Formula & Symmetry & Case & Functional & Remark & E$_{vac}$ − E$_{VBM}$ [eV] & lab value \\
\hline
Sn$_2$ZrS$_6$ & - & 2D slab & DFT-PBEsol & - & 6.59 & - \\
W2Mo2Te5Se3 & - & sheet & vdW-DF-cx & doubtful & 5.14 & - \\
zircon-type HfSiO$_4$ & - & (110) facet, 7.0 Å film & DFT-PBE & - & 7.84 & - \\
SnPb$_2$O$_3$ & P2$_1$/m, #11 & 2D slab, 1 layer & DFT (LDA) & - & 4.51 & - \\
beta-GaSe & - & 2D slab, 1 layer & r2SCAN+D3(BJ) & - & 6.15 & GaSe (phase not stated): ionisation energy 5.4 eV \\
ferroelectric TaLiO$_3$ & - & (11$\bar{2}$0) facet, 10.4 Å film & WC & - & 6.67 & - \\
AlBN$_2$ & Cm, #8 & (010) facet, 8.2 Å film & optB88-vdW & - & 5.04 & - \\
ordered Mg$_{0.25}$Cd$_{0.5}$Zn$_{0.25}$Te & Cm, #8 & (010) facet, 4.6 Å film & DFT-PBE & - & 5.54 & - \\
ordered ZnS$_{0.5}$Se$_{0.5}$ & R3m, #160 & (11$\bar{2}$0) facet, 3.9 Å film & DFT-PBEsol & - & 5.93 & - \\
rock-salt MgS & Fm-3m & (110) surface, 20.1 Å film & PBEsol+D3(BJ) & - & 5.06 & - \\
HfSSe & - & point defect S$_\text{Se}^{0}$ in a sheet, under +2.4% of biaxial strain in its plane, 36-atom cell & DFT-PBEsol & doubtful & 6.05 & - \\
Pb3SnO4 & Pm & sheet, 2 layers & DFT (LDA) & doubtful & 5.21 & - \\
ordered Hf$_{0.5}$Zr$_{0.5}$O$_2$ & Pc, #7 & (010) facet, 10.1 Å film & HSE06@PBE & - & 8.24 & - \\
ordered SnS$_{0.5}$Se$_{0.5}$ & Pmc2$_1$, #26 & 2D slab, 1 layer & PBE0@PBE & - & 5.09 & - \\
theta-Al$_2$O$_3$ & C2/m, #12 & (100) facet, 17.4 Å film & DFT (LDA) & - & 7.17 & - \\
BN & P$\bar{6}$m2, #187 & 2D slab, 4 layers & DFT-PBE & doubtful & 5.83 & - \\